Computed values

PET-OMAD-S (machine-learned potential) run on stannite Cu2HgGeS4 (I-42m, No. 121), +1% equibiaxial strain in (110) finished: energy relative to the unstrained cell = 1.514 meV/atom, mean in-plane stress, positive in tension = 1.247 GPa
GGA-PBEsol run on ScIn2N3 (P-3m1, No. 164), (0001) in-plane biaxial strain of -1.5%, no out-of-plane cell relaxation finished: energy relative to the unstrained cell = 8.817 meV/atom, mean in-plane stress, positive in tension = -7.707 GPa
TM run on c-BP, (110) in-plane biaxial strain of -3%, no out-of-plane cell relaxation finished: energy relative to the unstrained cell = 31.95 meV/atom, mean in-plane stress, positive in tension = -15.62 GPa
DFT-LDA run on MgGaAlSeS2Te (P1, No. 1), -1.6% equibiaxial strain in (001) finished: energy relative to the unstrained cell = 1.897 meV/atom, mean in-plane stress, positive in tension = -0.804 GPa
MACE-MPA-0 (machine-learned potential) run on ZrCo2P2 (P-3m1, No. 164), uniaxially strained by +3% along [11-20] finished: energy relative to the unstrained cell = 6.200 meV/atom, uniaxial stress, positive in tension = 4.894 GPa
GGA-PBEsol run on ringwoodite (Mg2SiO4), +2% equibiaxial strain in (110) finished: energy relative to the unstrained cell = 8.774 meV/atom, mean in-plane stress, positive in tension = 7.264 GPa
GFN1-xTB (tight binding) run on GeSi3 (I-42d, No. 122), uniaxially strained by -3% along [100] finished: energy relative to the unstrained cell = 5.264 meV/atom, uniaxial stress, positive in tension = -2.428 GPa
r2SCAN meta-GGA run on RbAu3Si (R3m, No. 160), +1.5% equibiaxial strain in (11-20) finished: energy relative to the unstrained cell = 3.049 meV/atom, mean in-plane stress, positive in tension = 1.367 GPa
r2SCAN meta-GGA run on Ga2Se3 (I41md, No. 109), -1.2% equibiaxial strain in (001) finished: energy relative to the unstrained cell = 2.051 meV/atom, mean in-plane stress, positive in tension = -0.995 GPa
Tersoff (force field) run on SiGe (P-6m2), +3.6% shear strain between [0001] and [11-20] finished: energy relative to the unstrained cell = 4.296 meV/atom, shear stress = 1.789 GPa
r2SCAN meta-GGA run on Ag2HgSnS4 (I-42m, No. 121), uniaxially strained by +1% along [001] finished: energy relative to the unstrained cell = 0.203 meV/atom, uniaxial stress, positive in tension = 0.268 GPa
r2SCAN+D3(BJ) run on NaAgAl2S4 (I-4), -1% biaxial strain in the (001) plane finished: energy relative to the unstrained cell = 0.561 meV/atom, mean in-plane stress, positive in tension = -0.419 GPa
MACE-MPA-0+D3(BJ) (machine-learned potential) run on CuAlTe2 (I-42d, No. 122), +1.5% equibiaxial strain in (100) finished: energy relative to the unstrained cell = 2.371 meV/atom, mean in-plane stress, positive in tension = 0.920 GPa
HSE06 hybrid DFT run on Sn3SiGe4 (Amm2, No. 38), +1% equibiaxial strain in (100) finished: energy relative to the unstrained cell = 2.213 meV/atom, mean in-plane stress, positive in tension = 1.251 GPa
r2SCAN meta-GGA run on CsKAg2O4 (C2, No. 5), -2% equibiaxial strain in (001) finished: energy relative to the unstrained cell = 2.369 meV/atom, mean in-plane stress, positive in tension = -0.877 GPa
optB88-vdW run on 1T-SnSe2 (P-3m1), +1.5% shear strain between [11-20] and [1-100] finished: energy relative to the unstrained cell = 0.651 meV/atom, shear stress = 0.508 GPa
PET-OMat-S (machine-learned potential) run on PtSi4C4Sn (P3m1), +0.5% biaxial strain in the (11-20) plane finished: energy relative to the unstrained cell = 0.703 meV/atom, mean in-plane stress, positive in tension = 1.787 GPa
r2SCAN meta-GGA run on Sc3NiCu2 (Cmmm, No. 65), -3% equibiaxial strain in (001) (remark: doubtful) finished: energy relative to the unstrained cell = 13.70 meV/atom
GGA-PBEsol run on MgAl2GeN4 (I-42m, No. 121), +1.5% equibiaxial strain in (100) finished: energy relative to the unstrained cell = 3.675 meV/atom, mean in-plane stress, positive in tension = 3.501 GPa
GGA-PBEsol run on MgCdZnS3 (P3m1, No. 156), -3.6% equibiaxial strain in (0001) finished: energy relative to the unstrained cell = 21.07 meV/atom, mean in-plane stress, positive in tension = -4.214 GPa
optB88-vdW run on ScMoN3 (Ama2, No. 40), +4.5% equibiaxial strain in (100) finished: energy relative to the unstrained cell = 23.27 meV/atom, mean in-plane stress, positive in tension = 5.060 GPa
PET-OMAD-S (machine-learned potential) run on Si3C2 (Cm, No. 8), +0.8% equibiaxial strain in (001) finished: energy relative to the unstrained cell = 1.182 meV/atom, mean in-plane stress, positive in tension = 2.054 GPa
GFN1-xTB (tight binding) run on SnSi2Ge3 (Cm, No. 8), -2% equibiaxial strain in (001) finished: energy relative to the unstrained cell = 7.468 meV/atom, mean in-plane stress, positive in tension = -2.399 GPa
r2SCAN+rVV10 run on Al4As3Sb (Pmm2, No. 25), +1% equibiaxial strain in (001) finished: energy relative to the unstrained cell = 1.591 meV/atom, mean in-plane stress, positive in tension = 1.062 GPa
r2SCAN meta-GGA run on ScAgSSe (Cm, No. 8), -3% equibiaxial strain in (010) finished: energy relative to the unstrained cell = 14.93 meV/atom, mean in-plane stress, positive in tension = -3.857 GPa
DFT-LDA run on GeSi2 (I41/amd, No. 141), (001) in-plane biaxial strain of +2.4%, no out-of-plane cell relaxation finished: energy relative to the unstrained cell = 14.52 meV/atom, mean in-plane stress, positive in tension = 4.514 GPa
GGA-PBEsol run on Li2Mg2TlGaO6 (C2, No. 5), -0.75% equibiaxial strain in (001) finished: energy relative to the unstrained cell = 1.005 meV/atom, mean in-plane stress, positive in tension = -2.192 GPa
r2SCAN meta-GGA run on Ga5P3Sb2 (R3m, No. 160), ε = +1.6% along [11-20], all other strain components zero finished: energy relative to the unstrained cell = 2.336 meV/atom, uniaxial stress, positive in tension = 1.971 GPa
DFT-LDA run on Mg2Si2PSbAs2 (C2, No. 5), (001) in-plane biaxial strain of +3%, no out-of-plane cell relaxation finished: energy relative to the unstrained cell = 18.22 meV/atom, mean in-plane stress, positive in tension = 3.834 GPa
SG4 run on Mg3N2 (P63/mmc, No. 194), -2.25% equibiaxial strain in (0001) finished: energy relative to the unstrained cell = 12.18 meV/atom, mean in-plane stress, positive in tension = -7.157 GPa
WC run on Ga2Te5 (I4/m, No. 87), (001) in-plane biaxial strain of +2.4%, no out-of-plane cell relaxation finished: energy relative to the unstrained cell = 6.400 meV/atom, mean in-plane stress, positive in tension = 1.113 GPa
r2SCAN meta-GGA run on BaCaBi2O4I2 (Amm2), +3% biaxial strain in the (001) plane finished: energy relative to the unstrained cell = 13.93 meV/atom, mean in-plane stress, positive in tension = 3.050 GPa